Simulation summary

[PBEsol] MoMn2Ga (space group P4/mmm), W substituting for Mo, 25% W: cell length a = 2.973 Å, unit cell dimension c = 5.646 Å, average of the 14 shortest interatomic distances from the doping site = 2.699 Å, relative change in volume per atom = 0.110 %
[r2SCAN] AuV₄C₃ (space group P6₃/mmc), nickel-for-gold substitution (Ni_Au), 12.5% Ni-doped: cell length a = 2.916 Å, unit cell dimension c = 22.93 Å, average of the 12 shortest interatomic distances from the doping site = 2.838 Å, relative change in volume per atom = -0.827 %
[r2SCAN] famatinite-type Cu₃AsSe₄: cell length a = 5.565 Å, unit cell dimension c = 11.07 Å [experimental value: a = 5.57, c = 10.957 Å (tetragonal, sphalerite-like)]
[r2SCAN] Ta3AlC (space group Cmcm), Hf substituting for Ta (15-fold site), 16.7% Hf: cell length a = 3.216 Å, unit cell dimension b = 11.03 Å, unit cell dimension c = 8.523 Å, average of the 2 shortest interatomic distances from the doping site = 2.239 Å, relative change in volume per atom = 2.226 %
[r2SCAN] D022 tantalum trialuminide, indium-for-tantalum substitution (In_Ta), sublattice concentration 1/9: cell length a = 3.881 Å, unit cell dimension c = 8.476 Å, average of the 12 shortest interatomic distances from the doping site = 2.896 Å, relative change in volume per atom = 2.041 %
[r2SCAN] Sn₃ZnRh₄Sr₂ (space group P4̄m2), aluminum-for-tin substitution (Al_Sn) (5-fold site), 16.7% Al-doped: cell length a = 4.467 Å, unit cell dimension c = 10.51 Å, average of the 5 shortest interatomic distances from the doping site = 2.477 Å, relative change in volume per atom = -2.001 %
[r2SCAN] ZnNiPd₂Sc₄ (space group R3̄m): cell length a = 4.629 Å, unit cell dimension c = 22.63 Å, calculated density = 6.131 g/cc, average nearest-neighbor distance = 2.779 Å, shortest nearest-neighbor distance = 2.730 Å
[r2SCAN] Rh₃Ti₂Mg (space group P4/mmm), nickel-for-rhodium substitution (Ni_Rh) (next to 4 Mg, 6 Rh and 4 Ti), sublattice concentration 1/12: cell length a = 3.100 Å, unit cell dimension c = 9.231 Å, average of the 14 shortest interatomic distances from the doping site = 2.853 Å, relative change in volume per atom = -0.413 %
[r2SCAN] Bi₂Y₃S (space group P3̄m1), phosphorus-for-bismuth substitution (P_Bi), sublattice concentration 1/8: cell length a = 4.256 Å, unit cell dimension c = 10.40 Å, average of the 6 shortest interatomic distances from the doping site = 2.878 Å, relative change in volume per atom = -2.352 %
[r2SCAN] Ti₄C₃Bi (space group P6₃/mmc), nitrogen-for-carbon substitution (N_C) (site 1 of 2), 4.17% N-doped: cell length a = 3.171 Å, unit cell dimension c = 23.66 Å, average of the 6 shortest interatomic distances from the doping site = 2.169 Å, relative change in volume per atom = -0.194 %
[r2SCAN] Au₂Ca₂Ba (space group I4/mmm): cell length a = 4.833 Å, unit cell dimension c = 13.35 Å
[r2SCAN] Bi₂Sn₂Au₃ (space group C2/m): cell length a = 12.85 Å, unit cell dimension b = 4.369 Å, unit cell dimension c = 7.530 Å, lattice angle β of the conventional cell = 120.4 °
[PBEsol] VB₂ (vanadium diboride), (10-11) film, with a thickness of about 8 Å: cell length a = 2.981 Å, unit cell dimension b = 7.897 Å, average nearest-neighbor distance = 1.867 Å, thickness between the outermost atoms = 6.430 Å
[r2SCAN] Zn2Al7 (space group P-31m), Ni substituting for Zn, 1 in 6: cell length a = 4.832 Å, unit cell dimension c = 6.864 Å, average of the 12 shortest interatomic distances from the doping site = 2.733 Å, relative change in volume per atom = -1.910 %
[r2SCAN] NbZr₂HfN₄ (space group P2/m): cell length a = 5.537 Å, unit cell dimension b = 3.205 Å, unit cell dimension c = 5.547 Å
[HSE06] LiK₂BO₃ (space group P1): cell length a = 8.724 Å, unit cell dimension b = 6.102 Å, unit cell dimension c = 7.377 Å
[r2SCAN+rVV10] Pt₂S₃ (platinum sesquisulfide) (space group R3̄m), rhodium-for-platinum substitution (Rh_Pt) (3-fold site), sublattice concentration 1/12: cell length a = 3.567 Å, unit cell dimension c = 49.00 Å, average of the 3 shortest interatomic distances from the doping site = 2.230 Å, relative change in volume per atom = 0.070 %
[r2SCAN] Ga₂Ir₂LaSr (space group P3̄m1), platinum-for-iridium substitution (Pt_Ir), sublattice concentration 1/8: cell length a = 4.296 Å, unit cell dimension c = 8.654 Å, average of the 3 shortest interatomic distances from the doping site = 2.522 Å, relative change in volume per atom = 0.260 %
[r2SCAN] Au₂Pd₆Zr (space group C2/m): cell length a = 8.889 Å, unit cell dimension b = 4.067 Å, unit cell dimension c = 8.378 Å, calculated density = 12.96 g/cc, average nearest-neighbor distance = 2.760 Å, lattice angle β of the conventional cell = 108.0 °
[r2SCAN] V₂Nb (space group Fd3̄m), tungsten-for-niobium substitution (W_Nb), sublattice concentration 1/8: cell length a = 7.106 Å, average of the 16 shortest interatomic distances from the doping site = 2.958 Å, relative change in volume per atom = -0.873 %
[r2SCAN] Al₅Co₂RhRu₂ (space group P1), nickel-for-cobalt substitution (Ni_Co) (14-fold site), sublattice concentration 1/6: cell length a = 2.955 Å, unit cell dimension b = 6.505 Å, unit cell dimension c = 6.526 Å, average of the 14 shortest interatomic distances from the doping site = 2.695 Å, relative change in volume per atom = 0.213 %
[r2SCAN+D3(BJ)] Zn₅Mg₃O₈ (space group Fmm2), copper-for-magnesium substitution (Cu_Mg) (site 2 of 2), sublattice concentration 1/6: cell length a = 6.919 Å, unit cell dimension b = 8.571 Å, unit cell dimension c = 11.93 Å, average of the 5 shortest interatomic distances from the doping site = 2.034 Å, relative change in volume per atom = -0.051 %
[r2SCAN] CrB-type yttrium monosilicide: cell length a = 4.285 Å, unit cell dimension b = 10.57 Å, unit cell dimension c = 3.836 Å, calculated density = 4.472 g/cc, average nearest-neighbor distance = 2.726 Å, shortest nearest-neighbor distance = 2.494 Å [experimental value: a = 4.25, c = 3.83 Å (on the paper's own axes), density 4.53 g/cm³ (X-ray)]
[r2SCAN+D3(BJ)] SnKFI₂ (space group P2₁/m): cell length a = 8.265 Å, unit cell dimension b = 4.487 Å, unit cell dimension c = 9.170 Å